Simulation summary

* cubic InAl3As4 (P-43m), I substitutional on As (I(As)), ordered alloy: DD-RSH-CAM d_min(I–Al), q = 0 2.80 Å, distance of the I atom from the lattice site, charge 0 0.25 Å